Calculated properties

According to r2SCAN molecular dynamics, the recoil ejection of SiH2 from the surface of Si(111), with one H on each top Si atom, then modified (added HCl: 1.7 per nm²) (kick along the outward normal to the group SiH2 as a whole, which has 2 Si-Si bonds to the surface and whose Si lies 0.93 Å below the highest atom, 1.15 nm² cell at 0 K, one trajectory after a recoil of 6.658 eV) has a largest displacement in the slab (as the SiH2 comes clear) of 0.63 Å.